transition-state theory on r2SCAN+rVV10 run on amorphous SiO₂ surface bearing 4.1 OH per square nanometer, etch step (*O)SiF3 + SF4(g) → *OSF3 + SiF4(g) (SF4 breaking the last Si-O back bond; once the site has reacted with 2 HF), reacting Si initially has nearest neighbors F at 1.56, 1.57 and 1.57 Å and O at 1.60 Å and loses its bond to the one at 1.60 Å, 1.45 nm² cell (remark: this method missed its lab check on barriers; one patch of a glass that a learned potential made; one site of one small amorphous model; the products lie above the transition state; the surface is metastable, as it has a lower form) finished: log10 reaction rate (s⁻¹ per free site, from gas, 1 Torr, 25 °C) = -1.1, log10 reaction rate (s⁻¹ per free site, from gas, 1 Torr, 250 °C) = -0.6, log10 reaction rate (s⁻¹ per free site, from gas, 1 Torr, 600 °C) = -0.1, log₁₀ of the surface reaction rate constant k (s⁻¹) from the adsorbed state at 25 °C = 2.5, log₁₀ of the surface reaction rate constant k (s⁻¹) from the adsorbed state at 250 °C = 6.2, log₁₀ of the surface reaction rate constant k (s⁻¹) from the adsorbed state at 600 °C = 8.1
transition-state theory on rev-vdW-DF2//r2SCAN+rVV10 run on H-terminated Si(100)-(2×1), one H per dimer atom, etch step (*Si)2(*SiH)SiH + HBr(g) → (*Si)2SiHBr + *SiH2 (HBr breaking the Si-Si dimer bond), in-plane supercell area: 1.18 nm2 (remark: r2SCAN+rVV10 missed its lab check on barriers) finished: log10 of the rate per empty site in s⁻¹ for gas-phase reactant at 1 Torr crossing the barrier at 25 °C = -12.6, log10 of the rate per empty site in s⁻¹ for gas-phase reactant at 1 Torr crossing the barrier at 250 °C = -5.9, log10 of the rate per empty site in s⁻¹ for gas-phase reactant at 1 Torr crossing the barrier at 600 °C = -2.2, log10 k (k in s⁻¹) at 25 °C, starting from the adsorbed state = -5.8
transition-state theory on ωB97M-V//r2SCAN+rVV10 with a CCSD(T) cluster correction run on β-Si3N4(0001) with 6.0 NH2 and 6.0 NH per nm², reaction N-H* + Si2Cl6 → N-Si(SiCl3)Cl2* + HCl (first ligand exchange; SiCl3 = trichlorosilyl), 1.50 nm² cell (remark: r2SCAN+rVV10 missed its lab check on barriers) finished: base-10 logarithm of the per-site rate (s⁻¹, per free site) of barrier crossing from the gas at 1 Torr and 100 °C = 2.3, base-10 logarithm of the per-site rate (s⁻¹, per free site) of barrier crossing from the gas at 1 Torr and 200 °C = 1.6, base-10 logarithm of the per-site rate (s⁻¹, per free site) of barrier crossing from the gas at 1 Torr and 300 °C = 1.2, base-10 logarithm of the per-site rate (s⁻¹, per free site) of barrier crossing from the gas at 1 Torr and 400 °C = 0.9, log10 k (s⁻¹) for barrier crossing from the adsorbed state, 100 °C = 6.8, log10 k (s⁻¹) for barrier crossing from the adsorbed state, 200 °C = 8.1
transition-state theory on ωB97M-V//r2SCAN+rVV10 run on Cl-covered Si(001)-2×1, reaction GeH2(g) + Cl* → GeH2Cl* (insertion in a surface bond) at a surface Ge atom next to Si, 2.36 nm² cell (remark: not checked against measurements; a barrierless path may exist) finished: base-10 logarithm of the per-site rate (s⁻¹, per free site) of barrier crossing from the gas at 1 Torr and 400 °C = 3.0, base-10 logarithm of the per-site rate (s⁻¹, per free site) of barrier crossing from the gas at 1 Torr and 600 °C = 2.7, base-10 logarithm of the per-site rate (s⁻¹, per free site) of barrier crossing from the gas at 1 Torr and 800 °C = 2.6, base-10 logarithm of the per-site rate (s⁻¹, per free site) of barrier crossing from the gas at 1 Torr and 1000 °C = 2.5, log10 k (s⁻¹) for barrier crossing from the adsorbed state, 400 °C = 11.1, log10 k (s⁻¹) for barrier crossing from the adsorbed state, 600 °C = 11.4
transition-state theory on r2SCAN+rVV10 run on monoclinic ZrO₂(1̄11) with a bridging hydroxyl coverage of 4.5 OH/nm², reaction O-Zr(NMe2)3* + H2O → O-Zr(NMe2)2(OH)* + HNMe2 (co-reactant's ligand exchange; following O-H* + Zr(NMe2)4 → O-Zr(NMe2)3* + HNMe2; the grafted Zr is bonded to two O of the surface), 1.33 nm² simulation cell (remark: this method missed its lab check on barriers; a higher saddle may lie on the way; the barrier may be largely the molecule's release from another site) finished: base-10 logarithm of the per-site rate (s⁻¹, per free site) of barrier crossing from the gas at 1 Torr and 300 °C = 1.8, base-10 logarithm of the per-site rate (s⁻¹, per free site) of barrier crossing from the gas at 1 Torr and 400 °C = 1.8, log10 k (s⁻¹) for barrier crossing from the adsorbed state, 100 °C = -2.8, log10 k (s⁻¹) for barrier crossing from the adsorbed state, 200 °C = 0.4, log10 k (s⁻¹) for barrier crossing from the adsorbed state, 300 °C = 2.5, log10 k (s⁻¹) for barrier crossing from the adsorbed state, 400 °C = 4.0
transition-state theory on RPBE//r2SCAN+rVV10 run on GaAs (001) (clean, c(4x4) alpha phase), reaction SiH4(g) → SiH3* + H* (dissociative adsorption; SiH3 goes to the As atom and H to the Ga atom) at the two atoms of one dimer (bare Ga and bare As), dimer in the middle position of its block, in-plane cell area 1.28 nm² (remark: r2SCAN+rVV10 missed its lab check on barriers) finished: base-10 logarithm of the per-site rate (s⁻¹, per free site) of barrier crossing from the gas at 1 Torr and 400 °C = -6.2, base-10 logarithm of the per-site rate (s⁻¹, per free site) of barrier crossing from the gas at 1 Torr and 550 °C = -4.5, base-10 logarithm of the per-site rate (s⁻¹, per free site) of barrier crossing from the gas at 1 Torr and 700 °C = -3.3
transition-state theory on RPBE//r2SCAN+rVV10 run on adsorbate-free, TiO₂-terminated (001) slab of tetragonal SrTiO₃, etch step CF3I(g) → CF3 (on 1 O and 1 Ti) + I (on 1 Ti) (CF3I breaking its C-I bond), in-plane supercell area: 1.21 nm2 (remark: not checked against measurements) finished: log10 of the rate per empty site in s⁻¹ for gas-phase reactant at 1 Torr crossing the barrier at 25 °C = -40.0, log10 of the rate per empty site in s⁻¹ for gas-phase reactant at 1 Torr crossing the barrier at 250 °C = -22.4, log10 of the rate per empty site in s⁻¹ for gas-phase reactant at 1 Torr crossing the barrier at 600 °C = -12.9
transition-state theory on HSE06-D3(BJ)//r2SCAN+rVV10 with a ωB97M-V cluster correction run on Ge(100)-(2×1):H with one H per dimer atom, etch step (*Ge)2(*GeH)GeH + HBr(g) → (*Ge)2(*GeH)GeBr + H2(g) (HBr replacing H), lateral cell size: 1.28 nm² (remark: r2SCAN+rVV10 missed its lab check on barriers; a lower path may exist) finished: log10 reaction rate (s⁻¹ per free site, from gas, 1 Torr, 25 °C) = -13.9, log10 reaction rate (s⁻¹ per free site, from gas, 1 Torr, 250 °C) = -6.5, log10 reaction rate (s⁻¹ per free site, from gas, 1 Torr, 600 °C) = -2.3, log₁₀ of the surface reaction rate constant k (s⁻¹) from the adsorbed state at 25 °C = -7.9, log₁₀ of the surface reaction rate constant k (s⁻¹) from the adsorbed state at 250 °C = 1.0